First-principles data

1. Sn2In3Au3, (110) thin film, ~10 Å slab cut parallel to the {110} planes of the tetragonal parent structure: DFT (PBEsol) work function φ 4.40 eV
2. Sn2AgLa5 (I4/mmm), neutral La-on-Sn antisite, relative to the pure elements, supercell of 32 atoms: DFT (LDA) (remark: doubtful: it includes the strain energy of another functional's geometry) E_form 2.20 eV
3. EuNiGe3 (I4mm), (100) surface, 8.6 Å film: DFT (r2SCAN) surface energy 0.87 J m-2
4. ThCaBr6 (Pmma), Th-site Ce, x_Ce = 25%: r²SCAN+D3(BJ) lattice constant a 9.082 angstrom, unit-cell parameter b 4.214 angstrom, lattice constant c 12.16 angstrom, mean dopant–neighbour distance over the 8 closest atoms 2.947 angstrom, change in cell volume per atom -0.506 %
5. IrCa4 (I4_1/amd): vdW-DF mean density of states in a window of roughly ±0.4 eV centred on E_F 0.577 states/eV per atom
6. Zn2Pd2Ca (P4/mbm): DFT (PBEsol) mean density of states in a window of roughly ±0.4 eV centred on E_F 0.338 states/eV per atom
7. BaCsTeF (P4/nmm): DFT (PBEsol) B_0 26 GPa
8. LaSr2F8 (Immm), (001) surface plane, 18.2-Å-thick slab: vdW-DF3-opt2 (remark: doubtful: it includes the strain energy of another functional's geometry) surface energy 0.76 J m-2